DFT results

orthorhombic ZnCd2Te3 (space group Cmc21); HISS+SOC (remark: doubtful: it includes the strain energy of another functional's geometry); ΔH_mix relative to ZnTe (P63mc) and CdTe (P63mc) 3.571 meV atom⁻¹
orthorhombic SnGe5 (space group Imm2); DFT (LDA) (remark: without LO-TO splitting); highest optical phonon frequency at Γ 286 cm-1
orthorhombic Ag2PbSeTe2 (space group Cmc21), fixed Ag2SnSeTe2 cell; BLYP; average DOS within approximately ±0.4 eV of the Fermi level 0.546 states/eV per atom
Sr2SnO4 (space group Cmce), -2% biaxial strain in the (100) plane; DFT-PBEsol; ΔE vs. the undeformed cell 9.220 meV atom⁻¹; mean in-plane stress σ∥ (positive = tensile) -5.145 GPa
tetragonal ordered Mg0.75Zn0.25O (space group P4/nmm), -1.5% biaxial strain parallel to (001); vdW-DF-cx; average volume per atom 10 Å³ per atom
hexagonal ordered Ba0.5Sr0.5Mg2Ag3 (space group P6/mmm); DFT-HSE06; average DOS within approximately ±0.4 eV of the Fermi level 0.403 states/eV per atom; maximum phonon frequency at Γ (simulation cell) 243.5 cm-1; ΔH_mix relative to SrMg2Ag3 (P6/mmm) and BaMg2Ag3 (P6/mmm) -1.337 meV atom⁻¹
NiAl (space group C2/m); DFT-r2SCAN; longitudinal sound velocity vl (polycrystalline) 6.833 km/s; isotropic aggregate VS 3.717 km/s; Debye temperature from elastic constants 540.4 K
monoclinic InBiO4 (space group C2/c); DFT-r2SCAN; lowest zone-center optical phonon frequency (negative if imaginary) 92.22 cm-1